Copper at the silver position (CuAg) in Ag2PtY [I4/mmm] (1/18 substitution) was studied in DFT-HSE06, where its electronic DOS in a window of about ±0.4 eV centered on the Fermi energy equals 0.252 states/eV per atom.

The neutral oxygen vacancy (VO) in CsCO3 [R-3c] (40-atom host supercell) was studied in DFT-PBEsol, where its largest local magnetic moment (spin contribution) equals 0.226 μB.